Within RPBE//r2SCAN+rVV10, the ligand transfer F* + SiCl(CH3)3 → Cl* + SiF(CH3)3, which hands Cl to a top Zn atom (originally bonded to 5 F) on ZnF2(110) (1.65 nm² cell) (remark: not checked against measurements) is found to have an energy of the most strongly bound state found relative to the separated reactants of -0.43 eV and a reaction energy from the most stable bound state found to the separated products of -0.02 eV.
The ligand transfer F* + Hacac → acac* + HF, which hands acac to a top Sc atom (originally bonded to 5 F) on ScF3(100) (5-fold-coordinated site) (simulation cell with a 1.62 nm² cross-section parallel to the surface) was studied in HSE06-D3(BJ)//r2SCAN+rVV10 (remark: not checked against measurements), where its energy of the most strongly bound state found relative to the separated reactants equals -2.18 eV and its reaction energy from the most stable bound state found to the separated products equals 1.26 eV.
The ligand transfer F* + TiCl4 → Cl* + TiFCl3, which hands Cl to a top Hf atom (originally bonded to 6 F; already with 1 Cl in place of as many F) on HfF4(100) (simulation cell with a 1.52 nm² cross-section parallel to the surface) was studied in r2SCAN+rVV10 (remark: not checked against measurements), where its energy of the most strongly bound state found relative to the separated reactants equals -1.04 eV and its reaction energy from the most stable bound state found to the separated products equals 1.32 eV.
Within RPBE//r2SCAN+rVV10, the ligand transfer F* + BBr3 → Br* + BFBr2, which hands Br to a top La atom (originally bonded to 9 F) on LaF3(0001) (simulation cell with a 1.33 nm² cross-section parallel to the surface) (remark: not checked against measurements) is found to have an energy of the most strongly bound state found relative to the separated reactants of -0.77 eV and a reaction energy from the most stable bound state found to the separated products of 0.19 eV.
The ligand transfer F* + TiCl4 → Cl* + TiFCl3, which hands Cl to a top Ga atom (originally bonded to 5 F) on GaF3(01-12) (5-fold-coordinated site) (simulation cell with a 2.01 nm² cross-section parallel to the surface) was studied in RPBE//r2SCAN+rVV10 (remark: not checked against measurements), where its energy of the most strongly bound state found relative to the separated reactants equals -0.17 eV.
The ligand transfer F* + SiBr4 → Br* + SiFBr3, which hands Br to a top Al atom (originally bonded to 6 F) on six-coordinate site of α-AlF3(01-12) (simulation cell with a 1.92 nm² cross-section parallel to the surface) was studied in HSE06-D3(BJ)//r2SCAN+rVV10 (remark: not checked against measurements), where its energy of the most strongly bound state found relative to the separated reactants equals -1.32 eV and its reaction energy from the most stable bound state found to the separated products equals 1.16 eV.